* Rb2FeAuCl6 (I4/mmm): r2SCAN+rVV10 ΔE_f -1.45 eV/atom
* KNaAl2H8 (R-3): r2SCAN ΔE_f -0.22 eV/atom
* A15 Ti3Hg (Pm-3n): r2SCAN computed E_gap 0.00 eV
* TmIr3B4 (P63/m): PBE shear modulus μ 117.4 GPa, modulus of elasticity in tension 305 GPa
* NaEuAsS₄ (Ama2): r2SCAN net spin moment 0.00 μB per atom
* WMoF₆ (P4/mmm): r2SCAN+U largest site-resolved magnetic moment 1.74 μ_B, net magnetization 0.00 T, energy of the lowest non-ferromagnetic order relative to the ferromagnetic state -103.1 meV per magnetic atom
* NaBeP (P6₃/mmc): r2SCAN volume 17.1 Å3/atom
* ScMoF₆ (P4/mmm): PBE largest site-resolved magnetic moment 1.59 μ_B, net magnetization 0.00 T, energy of the lowest non-ferromagnetic order relative to the ferromagnetic state -179 meV per magnetic atom
* double perovskite Cs₂NaLaCl₆: r2SCAN computed smallest direct gap 5.32 eV
* CoO2 (I4/m), no spin: r2SCAN ΔE_f -1.03 eV/atom
* Li₉Mg₃Ir₄ (Pm3̄m): r2SCAN computed E_gap 0.00 eV
* SrZrN2 (R-3m): HSEsol ΔE_f -1.52 eV/atom